DFT results

r²SCAN gives triclinic ZnMo6S8 (space group #1) a net magnetic moment μ of 0.00 μ_B/atom.

G0W0 with the Wannier-Mott model (from r2SCAN) gives tetragonal MgGa2S4 (space group #82) a lowest direct exciton energy (G0W0+BSE) of 4.46 eV.

HSEsol gives orthorhombic KAlTe2 (space group #19) a theoretical min. direct gap of 3.34 eV and a mass per unit volume of 3.81 g/cm³.

r²SCAN gives orthorhombic Gd2CuO4 (space group #64) a net magnetic moment μ of 0.00 μ_B/atom.

GGA-PBE gives Na2Fe3Cl8 (space group R3m) a largest atomic magnetic moment of 3.46 Bohr magnetons, a volume magnetization μ0M of 0.00 T and an energy gain of the FM state over the most stable alternative spin configuration of -3 meV per magnetic atom.

GGA-PBE predicts that Ni3O2(PO4) (space group P-3m1) has a compression modulus of 156 GPa.

r2SCAN+rVV10 gives cubic Rb2LiScF6 (space group #225) a net magnetic moment μ of 0.00 μ_B/atom.

GGA-PBE gives Bi2O3 (space group Pccn) a mass per unit volume of 7.71 g/cm³, an E_hull (compound itself excluded from the hull) of 15 meV per atom and a cohesive energy (E_coh) of 4.06 eV per atom. In the lab, Bi2O3 (P21/c) shows a cohesive energy of 1735.6 kJ/mol, or 3.5977 eV per atom (298 K, standard enthalpy of atomisation). In the lab, Bi2O3 (α (bismite), P21/c) shows a density of 9.371 g/cm³ (X-ray).

r2SCAN+U predicts that triclinic Fe8Ge3O16 (space group #1) has a mass per unit volume of 5.21 g/cm³ and an E_hull (compound itself excluded from the hull) of 30 meV per atom.

r²SCAN predicts that hexagonal Re2OsC (space group #187) has a net magnetic moment μ of 0.00 μ_B/atom.

the learned potential PET-MAD predicts that monoclinic K5IO6 (space group #12) has a relative energy ΔE of the lowest-energy competitor found (crystal = 0, energies and relaxed geometries from the same ML force field) of 0.0 meV per atom.

GGA-PBE gives orthorhombic Li9Mn2N8 (space group #25) a ΔEf of -0.40 eV per atom.

r²SCAN gives CaY2C (space group P-3m1) a largest atomic magnetic moment of 0.05 Bohr magnetons, a volume magnetization μ0M of 0.06 T, a spin polarization ratio at the Fermi energy (absolute value) of 14 % and an energy gain of the FM state over the most stable alternative spin configuration of 19 meV per magnetic atom.

r2SCAN+U gives monoclinic CoFe3O6 (space group #7) a net magnetic moment μ of 0.00 μ_B/atom.

r²SCAN predicts that tetragonal RbMnO2 (space group #81) has a net magnetic moment μ of 0.25 μ_B/atom.

GGA-PBE predicts that tetragonal Ba3CrO5 (space group #140) has a net magnetic moment μ of 0.00 μ_B/atom.